| formula | symmetry | case | method | remark | result |
|---|---|---|---|---|---|
| amorphous InGaZnO4 with 6.9 OH per nm² | - | reaction O-H* + SiH2Cl2 → O-SiH2Cl* + HCl (first ligand exchange), 1.16 nm² cell | HSE06-D3(BJ)//r2SCAN+rVV10 | not checked against measurements; one patch of a glass that a learned potential made | binding energy of the reactant to the surface (negative if bound) -1.13 eV; reaction energy after byproduct desorption, relative to the separated reactants -0.51 eV; energy of reaction ΔE_r at the most favourable site studied (reactants and products both separated) -0.70 eV; reaction energy from isolated reactants to adsorbed products (before desorption) -1.07 eV; energy change on desorption of the product molecule (adsorbed → gas) 0.55 eV |
| 6-layer MoS₂ with stacking order AbA-CaC-AbA-BcB-CaC-AbA | - | atomic planes listed from the bottom, A/B/C for anions and a/b/c for cations | rev-vdW-DF2 | not checked against measurements; this method probably binds layers somewhat too strongly | interlayer adhesion energy per interface 22.66 meV/Å^2 |
| gas-phase reaction TaBr₄Cl + HCl → TaBr₃Cl₂ + HBr | - | - | transition-state theory with Eckart tunneling on ωB97M-V//ωB97X-D3(BJ) | this method missed its lab check on rates | log10 of the reaction efficiency k/k_coll at 100 °C in the high-pressure limit -6.7; log10 of the reaction efficiency k/k_coll at 200 °C in the high-pressure limit -6.1; log10 of the reaction efficiency k/k_coll at 300 °C in the high-pressure limit -5.7; log10 of the reaction efficiency k/k_coll at 400 °C in the high-pressure limit -5.4 |
| SiO2 on 4H-SiC(11-20) | - | O atom (bonded to 3 Si at 1.75 to 1.85 Å; 4.2 Å from the defect's centre; 0.6 Å into the amorphous SiO2 from the interface) at an O vacancy (charge +2; 1.7 Å into the amorphous SiO2 from the interface) in a stack | HSE06 ΔSCF | atoms' shifts narrowly missed their lab check; one small model of the interface; a bond of the stack has broken | O 1s BE shift (reference: mean peak position inside the amorphous SiO₂, defect absent) 1.84 eV |
| CH₃CH(CH₃)OH* → CH₃CH(CH₃)O* + H* on Mo(110) precovered with 8.0 Cl/nm² | - | 1.12 nm² surface supercell | harmonic transition-state theory on RPBE//rev-vdW-DF2 | any barrier to entering the layer is left out; may be too fast, as any rise to the separated fragments isn't counted | log10 of the probability of reaction per impinging gas molecule at 300 °C, provided the layer does not block it -18.5 |
| α-quartz SiO2 | P3221 | F on O's site next to a vacancy of O, net spin 1 μB at charge 0 and 0 μB at charge -1, in a metastable form at charge -1 | DD-r2SCAN + one-dimensional multiphonon theory with HSE06 coupling | such values missed their lab check badly, and real capture can be far faster | electron-capture cross section of the 0 charge state at 300 K, direct multiphonon process 8.7e-18 cm² |
| hexagonal cobalt metal | P6₃/mmc | free-standing (0001) nanofilm (thickness 0.79 nm), 4 atomic layers thick, top surface covered by an ordered fluorine overlayer at 9.6 atoms nm⁻² | GGA-PBEsol | - | relaxed interlayer distance between layers 1 and 2 from the top 1.942 Å; relaxed interlayer distance between layers 2 and 3 from the top 2.030 Å; relaxed interlayer distance between layers 3 and 4 from the top 1.919 Å |
| NH₂/NH-terminated β-Si₃N₄(0001) (6.0 NH₂ nm⁻², 6.0 NH nm⁻²) | - | band of the bend of NH bonded to two Si (the highest in wavenumber of 4 such; one mode per cell) at the reacting site after the step N-H* + SiCl4 → N-SiCl3* + HCl, 1.5 nm² supercell | GGA-PBEsol | such values missed their lab check in r2SCAN+rVV10; the product may have lower forms | harmonic wavenumber 1258 cm-1 |